Y3Ni8In [R3m] / r²SCAN / spectral extent of optical hyperbolicity: 0.00 eV / absorptive part ε_2 of the interband dielectric function averaged from 800 to 2500 nm: 47
TaWCr4 [F-43m] / r²SCAN / nearest-neighbour Cr–Cr distance: 2.41 angstrom / d_NN(Ta–Cr): 2.83 angstrom / d_NN(W–Cr): 2.83 angstrom
Cs3NaBe2Cl8 [P-3m1] / r²SCAN+rVV10 / mean atoms-in-molecules (AIM) basin volume for Cs: 37.3 Å^3 / mean atoms-in-molecules (AIM) basin volume for Na: 8.9 Å^3 / mean atoms-in-molecules (AIM) basin volume for Be: 1.8 Å^3 / mean atoms-in-molecules (AIM) basin volume for Cl: 33.7 Å^3
GeIrS [P21/c] / HSE / calculated energy band gap: 1.51 eV
InGeO3 [P-31m] / r²SCAN shifted to the HSE06 gap / direct absorption edge (α = 1 μm⁻¹): 3.05 eV / calculated energy difference ΔE (absorption onset minus band gap): 0.32 eV / direct absorption edge (α = 10 μm⁻¹): 4.39 eV / α_dir(589 nm): 0.00 per μm / η_max of an ideal 0.5 μm thick solar cell (direct transitions only): 3.4 %
Pt3IrS8 [R-3m] / r²SCAN+rVV10 / unscreened Drude plasma energy: 1.87 eV / minimum Drude plasma frequency over polarization directions: 1.47 eV / energy of the lowest plasmon mode: 21.85 eV / solar absorptance α_s (opaque): 64 % / visible light transmittance of a 10 nm film: 35 % / spectral extent of optical hyperbolicity: 0.00 eV
Ba6Bi2IBr3 [C2/m] / r²SCAN+rVV10 / ρλ along the worst axis: 49.8 ×10⁻¹⁶ Ω m²
Tl2CdVF6 [Fm-3m] / HSE / calculated minimum direct energy gap: 1.53 eV
MgNi2O4 [Cm] / r²SCAN+U shifted to the HSE06 gap / calculated energy difference ΔE (absorption onset minus band gap): 0.38 eV / direct absorption edge (α = 10 μm⁻¹): 2.00 eV / α_dir(589 nm): 13 per μm / η_max of an ideal 0.5 μm thick solar cell (direct transitions only): 20.6 %
Y8PdGa2 [C2/m] / r²SCAN / EFG V_zz (Pd): 2.16 ×10²¹ V/m² / EFG asymmetry (Pd): 0.74 / absolute value of the nuclear quadrupole coupling constant of palladium: 34.5 MHz / position of the highest-frequency peak in the palladium NQR spectrum: 9.53 MHz / EFG V_zz (Ga): 3.29 ×10²¹ V/m² / EFG asymmetry (Ga): 0.11
C20H16Cu2N4O21V8 [P-1] / r²SCAN+rVV10 / V 3d electron count per atom (filled states): 3.0 / occupied V 3d band center relative to the valence band maximum: -5.28 eV / C 2p electron count per atom (filled states): 2.6 / occupied C 2p band center relative to the valence band maximum: -6.12 eV / O 2p electron count per atom (filled states): 4.8 / occupied O 2p band center relative to the valence band maximum: -4.59 eV
AgGa5Al2 [P1] / r²SCAN / absorption cross section per unit volume of a small sphere in water from 400 to 700 nm: 5.1 μm²/μm³ / absorption cross section per unit volume of a small sphere in water from 700 to 1350 nm: 1.8 μm²/μm³
Ac2AuP2O [C2/m] / r²SCAN / m_e* along a: 0.12 mₑ / b-axis electron effective mass: 0.62 mₑ / out-of-plane (⊥ ab) electron effective mass m*: 1.1 mₑ
Ca2FePdN [P4/mmm] / r²SCAN / Fe 3d electron count per atom (filled states): 6.5 / occupied Fe 3d band centre relative to E_F: -2.71 eV / Pd 4d electron count per atom (filled states): 9.7 / occupied Pd 4d band centre relative to E_F: -2.54 eV / N 2p electron count per atom (filled states): 4.6 / occupied N 2p band centre relative to E_F: -3.98 eV
K3Tm2BiTe6 [C2/m] / r²SCAN+rVV10 / effective electron mass at 9° to the ab-plane normal: 0.69 mₑ / electron effective mass m_e* at 9° from a: 1.2 mₑ / b-axis electron effective mass: 1.4 mₑ
Mg2InGa2 [P4/mbm] / r²SCAN / reflection dip wavelength λ_dip: 410 nm / reflectance R(λ_dip): 74 %